Compound, System, Functional, Remark, Result
solid Zn(C8H14NO)2 (C8H14NO has SMILES CCCN=C(C)C=C(C)[O-]), "molecular crystal structure, sp. gr. C2, primitive cell containing 2 f.u.", r2SCAN-D4//rev-vdW-DF2, the same calculation in rev-vdW-DF2 missed its lab check on differences between like compounds, "ΔE_sub (static, no vibrations) 134.6 kJ mol⁻¹; enthalpy of sublimation at 298 K, estimated as the static sublimation energy minus 2RT 129.6 kJ mol⁻¹; dispersion component (D4) of the static energy of sublimation 78.7 kJ mol⁻¹"
solid Ni(tmeda)(acac)2, "molecular crystal, space group Pc, 2 formula units per primitive cell", r2SCAN+rVV10//rev-vdW-DF2, the same calculation in rev-vdW-DF2 missed its lab check on differences between like compounds, "ΔE_sub (static, no vibrations) 129.1 kJ mol⁻¹; enthalpy of sublimation at 298 K, estimated as the static sublimation energy minus 2RT 124.2 kJ mol⁻¹"
the sublimation Li8(OtBu)8(s) → Li8(OtBu)8(g), "molecular crystal, space group I-4, 1 formula unit per primitive cell", rev-vdW-DF2, "this method missed its lab check on differences between like compounds; the crystal's structure is less sure, from a coarse mesh; this functional's sublimation energies depend on the pseudopotentials", "ΔE_sub (static, no vibrations) 176.2 kJ mol⁻¹; ΔH_subl at T = 298 K 173.4 kJ mol⁻¹; rigid-molecule static sublimation energy (in-crystal molecular geometry) 179.7 kJ mol⁻¹; ΔE_relax (isolated molecule, crystal geometry → optimized geometry) -3.5 kJ mol⁻¹"
sublimation 1/2 In2(C8H18As)2(Et)4(s) → InAsC12H28(g) (C8H18As has SMILES CC(C)(C)[As-]C(C)(C)C), "molecular solid, P2/c, 2 f.u. per primitive cell", rev-vdW-DF2, this method missed its lab check on differences between like compounds; this functional's sublimation energies depend on the pseudopotentials, "ΔE_sub (static, no vibrations) 167.4 kJ mol⁻¹; enthalpy of sublimation at 298 K, estimated as the static sublimation energy minus 2RT 162.4 kJ mol⁻¹"
sublimation 1/2 In2(C2H6NO)2(Me)4(s) → InC4H12NO(g) (C2H6NO has SMILES CN(C)[O-]), "hypothetical molecular crystal, P21/c, primitive cell containing 2 f.u., structure prototype: the Ga analog", r2SCAN-D4//rev-vdW-DF2, "the same calculation in rev-vdW-DF2 missed its lab check on differences between like compounds; the real compound may be bridged, and far less volatile", "ΔE_sub (static, no vibrations) 129.4 kJ mol⁻¹; ΔH_subl at T = 298 K 122.9 kJ mol⁻¹"
solid Ti(O2CtBu)3(OtBu), "molecular crystal, space group P21, 2 formula units per primitive cell", rev-vdW-DF2, this method missed its lab check on differences between like compounds; this functional's sublimation energies depend on the pseudopotentials, "ΔE_sub (static, no vibrations) 137.6 kJ mol⁻¹; enthalpy of sublimation at 298 K, estimated as the static sublimation energy minus 2RT 132.6 kJ mol⁻¹; rigid-molecule static sublimation energy (in-crystal molecular geometry) 140.4 kJ mol⁻¹; ΔE_relax (isolated molecule, crystal geometry → optimized geometry) -2.8 kJ mol⁻¹"
solid Co(nbd)(C5H5), "molecular solid, space group C2/c, 8 f.u. per primitive cell, ordered approximation to the disordered crystal", PBE0-D4//rev-vdW-DF2, the same calculation in rev-vdW-DF2 missed its lab check on differences between like compounds, "ΔE_sub (static, no vibrations) 78.6 kJ mol⁻¹; enthalpy of sublimation at 298 K, estimated as the static sublimation energy minus 2RT 73.6 kJ mol⁻¹; dispersion component (D4) of the static energy of sublimation 88.0 kJ mol⁻¹"
solid Hf(C5H4Me)2Cl2, "molecular crystal, space group Pnma, Z = 4", PBE0-D4//rev-vdW-DF2, the same calculation in rev-vdW-DF2 missed its lab check on differences between like compounds, "ΔE_sub (static, no vibrations) 105.5 kJ mol⁻¹; ΔH_subl at T = 298 K 100.2 kJ mol⁻¹; dispersion component (D4) of the static energy of sublimation 101.2 kJ mol⁻¹"